Formula & Space group & Theory & Elastic constant C$_{33}$ [GPa] & Elastic constant C$_{44}$ [GPa] & ν$_H$ & Polycrystalline longitudinal sound velocity [km/s] & Shear sound speed (polycrystalline) [km/s] & Debye temperature derived from elastic moduli [K] \\
\hline
NbPb$_2$ & P6$_2$22, No. 180 & PBE & 202.8 & 37.41 & 0.277 & 3.474 & 1.929 & 222.7 \\